Relaxed structures from a DFT study of Re on Ta's site at the 1/2⟨111⟩ edge dislocation in Ta (Im-3m)

They can include metastable forms and reference structures, such as a clean host or a free molecule. Learned potentials proposed many of the starting structures, and made any amorphous part.

The defect in the dipole's cell (ReTa413), relaxed in PBEsol with the first 232 atoms held:
414
Lattice="32.7401 0 0 0.522 27.8847 -2.6796 0 0 8.0389" pbc="T T T"
Ta 17.391 17.65 -1.373
Ta 11.855 17.828 -1.352
Ta 14.636 17.769 -1.359
Ta 17.66 22.333 -1.36
Ta 14.77 22.425 -1.352
Ta 9.01 22.459 -1.354
Ta 11.891 22.471 -1.352
Ta 20.839 26.683 -1.354
Ta 8.977 27.024 -1.365
Ta 17.841 26.846 -1.341
Ta 11.919 27.045 -1.347
Ta 14.866 26.98 -1.337
Ta 6.184 5.792 -0.051
Ta 9.29 5.956 -0.074
Ta 5.526 10.532 -0.064
Ta 8.22 10.731 -0.057
Ta 19.358 19.932 -0.06
Ta 21.366 0.99 -0.026
Ta 18.372 1.148 -0.014
Ta 6.456 1.334 -0.024
Ta 15.372 1.312 -0.002
Ta 9.433 1.44 -0.022
Ta 12.394 1.43 0
Ta 24.4 5.441 -0.013
Ta 27.278 5.415 -0.011
Ta 30.16 5.448 -0.01
Ta 0.31 5.53 -0.017
Ta 21.514 5.519 -0.007
Ta 3.221 5.647 -0.031
Ta 18.609 5.633 0.006
Ta 15.654 5.775 0.022
Ta 21.73 10.191 0.004
Ta 18.999 10.337 0.022
Ta 16.301 10.52 0.037
Ta 13.612 10.721 0.035
Ta 10.917 10.816 -0.008
Ta 19.126 15.146 -0.025
Ta 16.416 15.313 -0.011
Ta 13.68 15.44 -0.005
Ta 10.923 15.487 -0.01
Ta 13.757 20.134 -0.019
Ta 16.574 20.053 -0.031
Ta 10.927 20.164 -0.012
Ta 19.754 24.496 -0.009
Ta 16.786 24.638 0.001
Ta 13.852 24.733 -0.004
Ta 10.933 24.766 -0.014
Ta 12.561 5.95 0.053
Ta 7.46 8.271 1.176
Ta 10.058 8.4 1.231
Ta 26.304 3.124 1.326
Ta 29.222 3.143 1.336
Ta 23.382 3.18 1.318
Ta 32.152 3.226 1.341
Ta 20.44 3.291 1.316
Ta 2.375 3.358 1.334
Ta 17.459 3.445 1.331
Ta 5.379 3.523 1.317
Ta 14.437 3.62 1.349
Ta 8.407 3.675 1.308
Ta 11.422 3.705 1.332
Ta 26.337 7.727 1.329
Ta 29.168 7.74 1.324
Ta 23.509 7.775 1.338
Ta 31.992 7.807 1.313
Ta 2.052 7.918 1.29
Ta 4.8 8.064 1.252
Ta 20.884 12.626 1.33
Ta 18.179 12.797 1.345
Ta 10 13.134 1.318
Ta 18.301 17.601 1.3
Ta 15.557 17.735 1.316
Ta 9.994 17.827 1.328
Ta 12.784 17.816 1.326
Ta 18.628 22.294 1.314
Ta 15.732 22.398 1.326
Ta 9.971 22.469 1.326
Ta 12.85 22.462 1.329
Ta 18.84 26.792 1.334
Ta 15.854 26.941 1.343
Ta 7.006 26.964 1.311
Ta 9.959 27.041 1.319
Ta 12.899 27.032 1.338
Ta 20.7 7.869 1.353
Ta 17.931 8 1.388
Ta 15.235 8.176 1.435
Ta 15.479 12.982 1.357
Ta 12.756 13.113 1.352
Ta 12.629 8.385 1.503
Ta 4.202 5.692 2.644
Ta 7.202 5.856 2.614
Ta 10.363 5.958 2.646
Ta 6.424 10.602 2.617
Ta 9.121 10.777 2.63
Ta 17.507 20.017 2.642
Ta 22.357 0.944 2.652
Ta 19.371 1.094 2.661
Ta 4.454 1.229 2.664
Ta 16.371 1.258 2.674
Ta 7.45 1.376 2.654
Ta 13.385 1.398 2.68
Ta 10.42 1.453 2.664
Ta 25.359 5.426 2.667
Ta 28.238 5.42 2.67
Ta 22.477 5.488 2.669
Ta 31.122 5.47 2.668
Ta 1.277 5.566 2.659
Ta 19.581 5.592 2.681
Ta 16.645 5.724 2.694
Ta 13.601 5.907 2.734
Ta 22.649 10.151 2.679
Ta 19.905 10.285 2.695
Ta 17.199 10.456 2.713
Ta 14.51 10.66 2.716
Ta 11.815 10.803 2.696
Ta 20.026 15.087 2.65
Ta 17.322 15.259 2.665
Ta 14.595 15.405 2.675
Ta 9.084 15.467 2.664
Ta 11.843 15.481 2.672
Ta 14.699 20.112 2.657
Ta 11.871 20.161 2.666
Ta 17.771 24.595 2.679
Ta 8.988 24.746 2.66
Ta 14.828 24.707 2.678
Ta 11.906 24.763 2.67
Ta 8.321 8.349 3.827
Ta 5.696 8.124 3.917
Ta 27.276 3.122 4.009
Ta 21.424 3.248 3.995
Ta 24.357 3.154 4
Ta 30.196 3.165 4.017
Ta 0.395 3.265 4.02
Ta 3.371 3.411 4.008
Ta 18.457 3.39 4.005
Ta 6.389 3.582 3.99
Ta 15.448 3.561 4.022
Ta 9.412 3.696 3.997
Ta 12.428 3.689 4.02
Ta 27.281 7.724 4.008
Ta 0.189 7.84 3.988
Ta 21.633 7.833 4.026
Ta 24.45 7.754 4.015
Ta 30.111 7.757 4.001
Ta 2.975 7.963 3.957
Ta 10.906 8.393 4.021
Ta 19.079 12.739 4.021
Ta 16.379 12.921 4.033
Ta 8.17 13.087 3.979
Ta 10.92 13.139 4.009
Ta 13.668 13.081 4.038
Ta 19.207 17.548 3.973
Ta 16.476 17.695 3.991
Ta 10.925 17.831 4.008
Ta 13.711 17.797 4.004
Ta 19.601 22.253 3.99
Ta 13.809 22.446 4.009
Ta 16.695 22.367 4.003
Ta 10.931 22.473 4.006
Ta 19.839 26.737 4.01
Ta 16.845 26.896 4.022
Ta 7.993 26.998 3.992
Ta 10.939 27.048 4.005
Ta 13.882 27.01 4.021
Ta 18.849 7.953 4.055
Ta 16.126 8.109 4.093
Ta 13.497 8.335 4.184
Ta 23.344 0.906 5.332
Ta 20.37 1.039 5.337
Ta 17.372 1.202 5.349
Ta 5.456 1.284 5.339
Ta 8.444 1.413 5.335
Ta 26.318 5.417 5.347
Ta 29.198 5.43 5.35
Ta 23.439 5.462 5.347
Ta 32.085 5.498 5.346
Ta 2.246 5.605 5.333
Ta 5.189 5.74 5.317
Ta 8.249 5.922 5.276
Ta 7.32 10.672 5.3
Ta 10.018 10.806 5.327
Ta 18.225 15.203 5.339
Ta 10.004 15.482 5.346
Ta 18.436 19.977 5.312
Ta 12.814 20.15 5.343
Ta 15.638 20.085 5.333
Ta 9.983 20.16 5.349
Ta 9.961 24.76 5.342
Ta 11.407 1.449 5.353
Ta 14.378 1.357 5.36
Ta 20.549 5.554 5.356
Ta 17.63 5.677 5.368
Ta 14.644 5.837 5.394
Ta 11.507 5.959 5.377
Ta 23.571 10.117 5.355
Ta 20.815 10.236 5.369
Ta 18.097 10.394 5.388
Ta 15.404 10.589 5.397
Ta 12.712 10.77 5.39
Ta 15.508 15.362 5.352
Ta 12.762 15.465 5.354
Ta 18.76 24.547 5.355
Ta 15.805 24.675 5.359
Ta 12.879 24.753 5.352
Ta 9.189 8.391 6.52
Ta 3.892 8.011 6.624
Ta 6.586 8.191 6.572
Ta 25.331 3.135 6.682
Ta 28.249 3.129 6.692
Ta 22.405 3.211 6.675
Ta 31.172 3.193 6.699
Ta 1.382 3.31 6.697
Ta 19.451 3.338 6.679
Ta 4.373 3.466 6.682
Ta 16.456 3.501 6.696
Ta 7.401 3.637 6.664
Ta 10.419 3.708 6.684
Ta 13.432 3.663 6.708
Ta 25.393 7.737 6.691
Ta 28.225 7.728 6.686
Ta 22.569 7.802 6.701
Ta 31.052 7.78 6.677
Ta 1.123 7.877 6.66
Ta 19.771 7.909 6.722
Ta 19.98 12.682 6.695
Ta 17.279 12.858 6.708
Ta 14.575 13.037 6.719
Ta 9.083 13.117 6.666
Ta 11.839 13.132 6.7
Ta 17.023 8.051 6.76
Ta 14.357 8.252 6.83
Ta 11.758 8.401 6.805
Ta 25.5 17.125 -1.4
Ta 22.806 17.301 -1.404
Ta 20.111 17.491 -1.393
Ta 26.701 21.921 -1.406
Ta 23.557 22.055 -1.402
Ta 20.577 22.208 -1.373
Ta 26.806 26.438 -1.361
Ta 23.836 26.528 -1.364
Ta 3.013 26.765 -1.353
Ta 6.013 26.921 -1.367
Ta 28.195 17.088 -1.339
Ta 30.893 17.221 -1.311
Ta 0.841 17.426 -1.306
Ta 3.544 17.602 -1.322
Ta 6.288 17.737 -1.34
Ta 9.064 17.816 -1.35
Ta 29.952 21.943 -1.256
Ta 33.008 22.14 -1.316
Ta 3.216 22.285 -1.336
Ta 6.12 22.392 -1.35
Ta 29.768 26.462 -1.336
Ta 32.746 26.597 -1.336
Ta 24.725 19.563 -0.186
Ta 27.325 19.495 -0.052
Ta 22.088 19.778 -0.097
Ta 27.274 0.838 -0.011
Ta 24.33 0.876 -0.025
Ta 30.217 0.888 0.003
Ta 0.446 1.012 0.003
Ta 3.449 1.173 -0.01
Ta 24.496 10.092 -0.009
Ta 27.283 10.058 -0.014
Ta 30.07 10.095 -0.017
Ta 32.835 10.196 -0.029
Ta 2.825 10.346 -0.049
Ta 24.54 14.809 -0.047
Ta 27.285 14.753 -0.019
Ta 30.036 14.803 0.008
Ta 21.829 14.968 -0.038
Ta 32.75 14.969 0.013
Ta 2.713 15.145 0.002
Ta 5.426 15.318 -0.01
Ta 8.166 15.443 -0.017
Ta 2.49 19.926 0.043
Ta 5.277 20.052 0.007
Ta 8.097 20.133 -0.005
Ta 25.782 24.195 -0.029
Ta 28.793 24.186 -0.005
Ta 22.759 24.329 -0.026
Ta 31.801 24.277 0.017
Ta 2.089 24.473 -0.008
Ta 5.07 24.623 -0.023
Ta 8.012 24.724 -0.021
Ta 32.524 19.757 0.069
Ta 29.915 19.515 0.211
Ta 26.363 12.409 1.319
Ta 29.123 12.427 1.329
Ta 23.611 12.485 1.319
Ta 31.87 12.529 1.329
Ta 1.852 12.686 1.32
Ta 4.556 12.866 1.308
Ta 7.262 13.044 1.298
Ta 26.397 17.098 1.296
Ta 23.701 17.232 1.275
Ta 21.009 17.431 1.282
Ta 7.211 17.77 1.335
Ta 27.736 21.939 1.335
Ta 24.582 21.989 1.263
Ta 21.561 22.162 1.302
Ta 4.192 22.322 1.338
Ta 7.086 22.42 1.327
Ta 27.795 26.429 1.329
Ta 24.825 26.492 1.314
Ta 30.76 26.497 1.342
Ta 21.838 26.629 1.322
Ta 1.009 26.653 1.335
Ta 4.016 26.821 1.321
Ta 29.085 17.103 1.358
Ta 31.781 17.302 1.392
Ta 1.738 17.486 1.371
Ta 4.456 17.653 1.352
Ta 1.257 22.187 1.356
Ta 30.988 21.947 1.451
Ta 25.604 19.508 2.48
Ta 1.009 10.242 2.645
Ta 3.728 10.402 2.624
Ta 25.452 14.78 2.639
Ta 22.73 14.907 2.637
Ta 22.986 19.712 2.563
Ta 20.281 19.884 2.607
Ta 23.764 24.272 2.648
Ta 28.253 0.845 2.676
Ta 25.313 0.855 2.657
Ta 31.203 0.921 2.685
Ta 1.446 1.064 2.678
Ta 25.423 10.072 2.668
Ta 28.213 10.064 2.665
Ta 30.995 10.123 2.66
Ta 28.207 14.76 2.673
Ta 30.947 14.852 2.695
Ta 0.914 15.022 2.687
Ta 3.616 15.206 2.676
Ta 6.337 15.366 2.665
Ta 28.229 19.511 2.729
Ta 0.623 19.814 2.74
Ta 3.411 19.973 2.707
Ta 6.214 20.084 2.683
Ta 9.039 20.149 2.672
Ta 26.781 24.184 2.664
Ta 29.8 24.195 2.685
Ta 20.75 24.443 2.665
Ta 32.821 24.351 2.683
Ta 3.086 24.527 2.664
Ta 6.054 24.664 2.655
Re 30.775 19.551 2.817
Ta 25.635 21.934 3.932
Ta 27.284 12.406 4.002
Ta 24.527 12.45 3.997
Ta 30.04 12.454 4.011
Ta 21.79 12.575 4.005
Ta 32.781 12.576 4.007
Ta 2.755 12.743 3.994
Ta 5.457 12.93 3.983
Ta 27.299 17.081 3.994
Ta 24.601 17.175 3.954
Ta 29.999 17.2 4.032
Ta 21.908 17.367 3.958
Ta 2.644 17.55 4.041
Ta 5.372 17.696 4.025
Ta 8.138 17.797 4.012
Ta 28.969 21.916 4.045
Ta 22.549 22.112 3.973
Ta 2.245 22.238 4.027
Ta 5.157 22.361 4.013
Ta 8.049 22.443 4.006
Ta 28.78 26.437 4.02
Ta 25.818 26.457 3.995
Ta 31.753 26.546 4.025
Ta 22.838 26.576 3.999
Ta 2.015 26.714 4.009
Ta 5.017 26.875 3.995
Ta 32.695 17.343 4.063
Ta 32.039 22.088 4.06
Ta 26.459 19.48 5.196
Ta 23.858 19.64 5.209
Ta 26.294 0.841 5.341
Ta 26.353 10.062 5.346
Ta 29.142 10.075 5.344
Ta 31.916 10.156 5.335
Ta 1.92 10.291 5.318
Ta 4.627 10.465 5.298
Ta 26.368 14.758 5.328
Ta 23.634 14.854 5.312
Ta 20.928 15.028 5.325
Ta 7.25 15.409 5.343
Ta 21.186 19.834 5.275
Ta 24.778 24.223 5.323
Ta 27.796 24.173 5.347
Ta 21.751 24.386 5.339
Ta 4.084 24.581 5.34
Ta 7.035 24.697 5.336
Ta 29.234 0.86 5.361
Ta 32.191 0.962 5.365
Ta 2.447 1.119 5.353
Ta 29.125 14.785 5.359
Ta 31.851 14.901 5.374
Ta 1.815 15.088 5.365
Ta 4.521 15.262 5.353
Ta 31.607 19.688 5.416
Ta 1.567 19.879 5.407
Ta 4.343 20.016 5.372
Ta 7.155 20.111 5.359
Ta 30.805 24.234 5.375
Ta 1.092 24.421 5.359
Ta 29.017 19.512 5.516
Ta 25.445 12.425 6.677
Ta 28.203 12.411 6.684
Ta 22.699 12.526 6.681
Ta 30.957 12.488 6.689
Ta 0.95 12.628 6.684
Ta 3.656 12.804 6.67
Ta 6.358 12.991 6.659

The defect in the dipole's cell (ReTa413), relaxed in PBEsol with the first 232 atoms held:
414
Lattice="32.7401 0 0 0.522 27.8847 -2.6796 0 0 8.0389" pbc="T T T"
Ta 11.855 17.828 -1.352
Ta 6.124 22.392 -1.351
Ta 9.01 22.459 -1.354
Ta 11.891 22.471 -1.352
Ta 3.021 26.77 -1.357
Ta 6.016 26.922 -1.368
Ta 8.977 27.024 -1.365
Ta 3.545 17.599 -1.323
Ta 6.289 17.736 -1.341
Ta 9.064 17.816 -1.35
Ta 3.224 22.286 -1.338
Ta 11.919 27.045 -1.347
Ta 14.866 26.98 -1.337
Ta 6.184 5.792 -0.051
Ta 9.29 5.956 -0.074
Ta 5.526 10.532 -0.064
Ta 8.22 10.731 -0.057
Ta 0.45 1.016 0.001
Ta 3.452 1.175 -0.011
Ta 6.456 1.334 -0.024
Ta 15.372 1.312 -0.002
Ta 9.433 1.44 -0.022
Ta 12.394 1.43 0
Ta 24.4 5.441 -0.013
Ta 27.278 5.415 -0.011
Ta 30.16 5.448 -0.01
Ta 0.31 5.53 -0.017
Ta 21.514 5.519 -0.007
Ta 3.221 5.647 -0.031
Ta 18.609 5.633 0.006
Ta 15.654 5.775 0.022
Ta 32.836 10.195 -0.029
Ta 2.827 10.346 -0.049
Ta 16.301 10.52 0.037
Ta 13.612 10.721 0.035
Ta 10.917 10.816 -0.008
Ta 2.711 15.147 0.001
Ta 5.425 15.317 -0.012
Ta 8.166 15.443 -0.017
Ta 13.68 15.44 -0.005
Ta 10.923 15.487 -0.01
Ta 5.278 20.05 0.007
Ta 8.097 20.133 -0.005
Ta 10.927 20.164 -0.012
Ta 5.075 24.625 -0.025
Ta 8.014 24.724 -0.022
Ta 13.852 24.733 -0.004
Ta 10.933 24.766 -0.014
Ta 12.561 5.95 0.053
Ta 7.46 8.271 1.176
Ta 10.058 8.4 1.231
Ta 26.304 3.124 1.326
Ta 29.222 3.143 1.336
Ta 23.382 3.18 1.318
Ta 32.152 3.226 1.341
Ta 20.44 3.291 1.316
Ta 2.375 3.358 1.334
Ta 17.459 3.445 1.331
Ta 5.379 3.523 1.317
Ta 14.437 3.62 1.349
Ta 8.407 3.675 1.308
Ta 11.422 3.705 1.332
Ta 26.337 7.727 1.329
Ta 29.168 7.74 1.324
Ta 23.509 7.775 1.338
Ta 31.992 7.807 1.313
Ta 2.052 7.918 1.29
Ta 4.8 8.064 1.252
Ta 1.853 12.686 1.319
Ta 4.556 12.866 1.307
Ta 7.261 13.045 1.297
Ta 10 13.134 1.318
Ta 7.211 17.77 1.335
Ta 9.994 17.827 1.328
Ta 12.784 17.816 1.326
Ta 4.193 22.325 1.336
Ta 7.087 22.419 1.327
Ta 9.971 22.469 1.326
Ta 12.85 22.462 1.329
Ta 1.018 26.662 1.331
Ta 4.022 26.824 1.318
Ta 15.854 26.941 1.343
Ta 7.006 26.964 1.311
Ta 9.959 27.041 1.319
Ta 12.899 27.032 1.338
Ta 20.7 7.869 1.353
Ta 17.931 8 1.388
Ta 15.235 8.176 1.435
Ta 12.756 13.113 1.352
Ta 4.455 17.65 1.35
Ta 12.629 8.385 1.503
Ta 4.202 5.692 2.644
Ta 7.202 5.856 2.614
Ta 10.363 5.958 2.646
Ta 1.011 10.242 2.645
Ta 3.728 10.404 2.624
Ta 6.424 10.602 2.617
Ta 9.121 10.777 2.63
Ta 31.204 0.927 2.684
Ta 1.449 1.067 2.677
Ta 4.454 1.229 2.664
Ta 16.371 1.258 2.674
Ta 7.45 1.376 2.654
Ta 13.385 1.398 2.68
Ta 10.42 1.453 2.664
Ta 25.359 5.426 2.667
Ta 28.238 5.42 2.67
Ta 22.477 5.488 2.669
Ta 31.122 5.47 2.668
Ta 1.277 5.566 2.659
Ta 19.581 5.592 2.681
Ta 16.645 5.724 2.694
Ta 13.601 5.907 2.734
Ta 17.199 10.456 2.713
Ta 14.51 10.66 2.716
Ta 11.815 10.803 2.696
Ta 3.613 15.205 2.676
Ta 6.336 15.366 2.664
Ta 9.084 15.467 2.664
Ta 11.843 15.481 2.672
Ta 3.415 19.972 2.705
Ta 6.216 20.083 2.682
Ta 9.04 20.15 2.671
Ta 11.871 20.161 2.666
Ta 3.096 24.533 2.661
Ta 6.058 24.664 2.655
Ta 8.988 24.746 2.66
Ta 11.906 24.763 2.67
Ta 8.321 8.349 3.827
Ta 5.696 8.124 3.917
Ta 27.276 3.122 4.009
Ta 21.424 3.248 3.995
Ta 24.357 3.154 4
Ta 30.196 3.165 4.017
Ta 0.395 3.265 4.02
Ta 3.371 3.411 4.008
Ta 18.457 3.39 4.005
Ta 6.389 3.582 3.99
Ta 15.448 3.561 4.022
Ta 9.412 3.696 3.997
Ta 12.428 3.689 4.02
Ta 27.281 7.724 4.008
Ta 0.189 7.84 3.988
Ta 21.633 7.833 4.026
Ta 24.45 7.754 4.015
Ta 30.111 7.757 4.001
Ta 2.975 7.963 3.957
Ta 10.906 8.393 4.021
Ta 2.755 12.745 3.994
Ta 5.456 12.93 3.983
Ta 8.17 13.087 3.979
Ta 10.92 13.139 4.009
Ta 13.668 13.081 4.038
Ta 5.37 17.695 4.024
Ta 8.136 17.797 4.011
Ta 10.925 17.831 4.008
Ta 5.159 22.36 4.012
Ta 8.049 22.442 4.005
Ta 10.931 22.473 4.006
Ta 2.019 26.716 4.007
Ta 5.021 26.875 3.994
Ta 7.993 26.998 3.992
Ta 10.939 27.048 4.005
Ta 13.882 27.01 4.021
Ta 18.849 7.953 4.055
Ta 16.126 8.109 4.093
Ta 13.497 8.335 4.184
Ta 17.372 1.202 5.349
Ta 5.456 1.284 5.339
Ta 8.444 1.413 5.335
Ta 26.318 5.417 5.347
Ta 29.198 5.43 5.35
Ta 23.439 5.462 5.347
Ta 32.085 5.498 5.346
Ta 2.246 5.605 5.333
Ta 5.189 5.74 5.317
Ta 8.249 5.922 5.276
Ta 31.918 10.155 5.336
Ta 1.921 10.292 5.318
Ta 4.627 10.466 5.299
Ta 7.32 10.672 5.3
Ta 10.018 10.806 5.327
Ta 7.25 15.409 5.342
Ta 10.004 15.482 5.346
Ta 12.814 20.15 5.343
Ta 9.983 20.16 5.349
Ta 4.088 24.581 5.337
Ta 7.038 24.697 5.336
Ta 9.961 24.76 5.342
Ta 32.195 0.968 5.363
Ta 2.45 1.121 5.352
Ta 11.407 1.449 5.353
Ta 14.378 1.357 5.36
Ta 20.549 5.554 5.356
Ta 17.63 5.677 5.368
Ta 14.644 5.837 5.394
Ta 11.507 5.959 5.377
Ta 15.404 10.589 5.397
Ta 12.712 10.77 5.39
Ta 4.518 15.263 5.351
Ta 12.762 15.465 5.354
Ta 4.345 20.013 5.374
Ta 7.156 20.11 5.358
Ta 12.879 24.753 5.352
Ta 9.189 8.391 6.52
Ta 3.892 8.011 6.624
Ta 6.586 8.191 6.572
Ta 25.331 3.135 6.682
Ta 28.249 3.129 6.692
Ta 22.405 3.211 6.675
Ta 31.172 3.193 6.699
Ta 1.382 3.31 6.697
Ta 19.451 3.338 6.679
Ta 4.373 3.466 6.682
Ta 16.456 3.501 6.696
Ta 7.401 3.637 6.664
Ta 10.419 3.708 6.684
Ta 13.432 3.663 6.708
Ta 25.393 7.737 6.691
Ta 28.225 7.728 6.686
Ta 22.569 7.802 6.701
Ta 31.052 7.78 6.677
Ta 1.123 7.877 6.66
Ta 19.771 7.909 6.722
Ta 3.656 12.804 6.67
Ta 6.357 12.991 6.659
Ta 14.575 13.037 6.719
Ta 9.083 13.117 6.666
Ta 11.839 13.132 6.7
Ta 17.023 8.051 6.76
Ta 14.357 8.252 6.83
Ta 11.758 8.401 6.805
Ta 25.488 17.164 -1.372
Ta 22.791 17.29 -1.403
Ta 20.11 17.5 -1.387
Ta 17.392 17.65 -1.373
Ta 14.636 17.768 -1.359
Ta 26.653 21.911 -1.37
Ta 23.542 22.049 -1.408
Ta 20.574 22.204 -1.373
Ta 17.658 22.331 -1.36
Ta 14.769 22.424 -1.351
Ta 26.8 26.428 -1.36
Ta 23.832 26.522 -1.368
Ta 20.839 26.683 -1.354
Ta 28.185 17.084 -1.332
Ta 30.884 17.224 -1.302
Ta 0.838 17.425 -1.304
Ta 29.965 21.964 -1.28
Ta 33.023 22.152 -1.322
Ta 29.763 26.473 -1.339
Ta 32.754 26.607 -1.344
Ta 17.841 26.846 -1.341
Re 24.706 19.5 -0.168
Ta 22.137 19.773 -0.089
Ta 19.367 19.935 -0.059
Ta 27.27 0.838 -0.009
Ta 24.329 0.874 -0.025
Ta 30.216 0.89 0.003
Ta 21.368 0.988 -0.027
Ta 18.373 1.148 -0.015
Ta 24.496 10.094 -0.008
Ta 27.28 10.059 -0.012
Ta 30.069 10.093 -0.015
Ta 21.732 10.193 0.004
Ta 18.999 10.338 0.022
Ta 24.538 14.816 -0.038
Ta 27.284 14.753 -0.014
Ta 30.035 14.805 0.018
Ta 21.827 14.969 -0.033
Ta 32.749 14.962 0.013
Ta 19.128 15.149 -0.024
Ta 16.418 15.314 -0.01
Ta 27.242 19.5 -0.02
Ta 2.489 19.927 0.038
Ta 13.759 20.132 -0.019
Ta 16.577 20.052 -0.03
Ta 25.778 24.179 -0.024
Ta 28.796 24.189 -0.003
Ta 22.763 24.315 -0.029
Ta 31.823 24.31 0.004
Ta 2.099 24.481 -0.013
Ta 19.756 24.493 -0.009
Ta 16.786 24.637 0.001
Ta 32.503 19.767 0.075
Ta 29.872 19.545 0.171
Ta 24.598 21.906 1.197
Ta 26.362 12.411 1.324
Ta 29.122 12.422 1.333
Ta 23.611 12.49 1.323
Ta 31.869 12.526 1.332
Ta 20.885 12.629 1.33
Ta 18.181 12.8 1.345
Ta 26.4 17.079 1.303
Ta 23.705 17.251 1.269
Ta 21.015 17.436 1.285
Ta 18.306 17.605 1.301
Ta 15.56 17.735 1.316
Ta 27.902 21.927 1.345
Ta 21.565 22.155 1.3
Ta 18.624 22.291 1.315
Ta 15.731 22.396 1.327
Ta 27.785 26.428 1.332
Ta 24.823 26.476 1.315
Ta 30.758 26.514 1.342
Ta 21.843 26.622 1.32
Ta 18.841 26.79 1.333
Ta 15.479 12.983 1.357
Ta 29.087 17.118 1.362
Ta 31.782 17.29 1.38
Ta 1.737 17.488 1.371
Ta 31.019 22.037 1.378
Ta 1.268 22.199 1.351
Ta 25.561 19.474 2.463
Ta 22.731 14.919 2.642
Ta 22.97 19.713 2.578
Ta 20.282 19.886 2.606
Ta 17.51 20.016 2.645
Ta 23.782 24.245 2.639
Ta 28.249 0.846 2.677
Ta 22.359 0.941 2.651
Ta 25.311 0.85 2.657
Ta 19.373 1.093 2.661
Ta 25.421 10.073 2.669
Ta 28.211 10.062 2.668
Ta 30.995 10.121 2.661
Ta 22.649 10.153 2.679
Ta 19.906 10.287 2.695
Ta 25.452 14.777 2.65
Ta 28.207 14.755 2.679
Ta 30.944 14.847 2.7
Ta 0.908 15.026 2.688
Ta 20.029 15.089 2.65
Ta 17.325 15.262 2.664
Ta 14.596 15.404 2.674
Ta 0.664 19.829 2.741
Ta 14.699 20.11 2.658
Ta 26.786 24.172 2.663
Ta 29.798 24.209 2.689
Ta 20.753 24.438 2.662
Ta 32.83 24.369 2.678
Ta 17.77 24.594 2.678
Ta 14.828 24.706 2.678
Ta 28.141 19.489 2.759
Ta 30.74 19.627 2.816
Ta 25.637 21.917 3.917
Ta 27.283 12.403 4.008
Ta 30.039 12.448 4.014
Ta 24.526 12.456 4.002
Ta 21.788 12.577 4.005
Ta 32.78 12.575 4.008
Ta 19.08 12.741 4.022
Ta 16.38 12.922 4.032
Ta 27.29 17.073 4.003
Ta 24.593 17.178 3.972
Ta 21.908 17.373 3.964
Ta 2.639 17.546 4.044
Ta 19.213 17.553 3.976
Ta 16.479 17.695 3.991
Ta 13.712 17.796 4.004
Ta 22.558 22.106 3.972
Ta 32.025 22.101 4.047
Ta 2.249 22.244 4.026
Ta 19.6 22.252 3.991
Ta 13.809 22.445 4.009
Ta 16.696 22.365 4.003
Ta 25.813 26.447 3.994
Ta 28.773 26.445 4.019
Ta 22.842 26.568 3.992
Ta 31.751 26.555 4.02
Ta 19.842 26.734 4.008
Ta 16.846 26.895 4.022
Ta 29.986 17.163 4.053
Ta 32.679 17.361 4.059
Ta 28.906 21.923 4.078
Ta 26.459 19.493 5.216
Ta 26.29 0.84 5.343
Ta 23.345 0.903 5.332
Ta 20.371 1.038 5.336
Ta 26.35 10.062 5.348
Ta 29.141 10.074 5.346
Ta 26.366 14.767 5.34
Ta 23.632 14.857 5.32
Ta 20.926 15.032 5.327
Ta 18.226 15.204 5.339
Ta 23.875 19.633 5.27
Ta 21.198 19.836 5.282
Ta 18.44 19.978 5.318
Ta 15.639 20.083 5.333
Ta 24.776 24.21 5.322
Ta 21.751 24.385 5.334
Ta 29.231 0.865 5.36
Ta 23.571 10.12 5.355
Ta 20.817 10.237 5.369
Ta 18.098 10.395 5.388
Ta 29.122 14.772 5.37
Ta 31.847 14.902 5.378
Ta 1.809 15.086 5.364
Ta 15.509 15.362 5.352
Ta 1.576 19.881 5.408
Ta 27.783 24.171 5.35
Ta 30.806 24.251 5.371
Ta 1.098 24.425 5.352
Ta 18.757 24.548 5.354
Ta 15.805 24.675 5.359
Ta 29.018 19.493 5.526
Ta 31.62 19.702 5.459
Ta 25.443 12.429 6.681
Ta 28.202 12.409 6.69
Ta 22.699 12.53 6.683
Ta 30.955 12.483 6.694
Ta 0.948 12.629 6.683
Ta 19.981 12.684 6.696
Ta 17.28 12.859 6.708
